DFT results

the reaction Al(N(CH3)2)I* → AlI* + N(CH3)2* on Al/Cu-terminated θ-CuAl2(101) by RPBE//rev-vdW-DF2 (remark: this method puts whole depositions too far uphill) → reaction energy at infinite separation of the adsorbed species 0.04 eV
lone Mg adatom at a B-type step edge on the Mg(0001) surface by RPBE (remark: the same calculation in r2SCAN+rVV10 missed its lab check on metal adatoms) → adatom adsorption energy at the lower step edge, referenced to the isolated atom (negative if bound) -1.100 eV
the reaction HI* → H* + I* on Ru(0001) precovered with 2.9 PF3 per nm², 1.02 nm² cell by rev-vdW-DF2 (remark: this method missed its lab check on clean surfaces' barriers; the clean surface's value is doubtful; the saddle is mainly another motion than the bond's breaking) → ΔEa,app (covered − clean), with gas-phase reference states -0.21 eV
ZrO2 in the tetragonal P42/nmc structure with Nd replacing 6.25% of the cations, charge-balanced by vacancies on 1.56% of the O sites, lattice-matched to the polar phase's (001) plane under -2% biaxial strain, own minimum-energy orientation, cation disorder from a single Zr30Nd2O63 SQS by DFT-PBEsol (remark: not checked against measurements) → average ion-clamped dielectric constant ε∞ 5.53
amorphous InGaZnO4 with a surface OH density of 6.9 nm⁻², band of the antisymmetric C-H stretch of CH3 bonded to Al (4 modes per cell) at the reacting site before the step O-H* + O-AlMe2* → (O)2AlMe* + CH4 (earlier: AlMe3 monomer binds at O-H and loses Me as CH4), cell area 1.2 nm² by DFT-PBEsol (remark: such values missed their lab check in r2SCAN+rVV10; one small patch, and a learned potential made the glass) → intensity-weighted mean harmonic frequency 3004 cm^-1
O vacancy near the interface of HfO2/SiO2 on Si(001), within amorphous SiO2, 0.4 Å from interface 3 (second SiO2/HfO2 boundary), site bound to 2 Hf + 1 Si by TASK (remark: one site in one model; one charge is only metastable; not converged with the cell's size; the same calculation in HSE06 missed its lab check) → trap energy ET − EV for the +2/0 transition, referenced to the Si valence band -0.46 eV
the gas-phase dissociation MgCp(tBu)⁻ → MgCp + tBu⁻ by ωB97M-V//ωB97X-D3(BJ) (remark: not checked against measurements; the ion is at best metastable) → ΔE_diss(0 K) 2.27 eV
4H polytype SiC(11-20), adsorbed F coverage 29.8 nm⁻² on the initially clean surface, reaction F(g) → F(surface), 1.07 nm² surface cell by rev-vdW-DF2//r2SCAN+rVV10 (remark: r2SCAN+rVV10 missed its lab check on metals; a rebuilt layer, which a real surface needn't reach) → integral reaction energy at this coverage, averaged from zero coverage -4.98 eV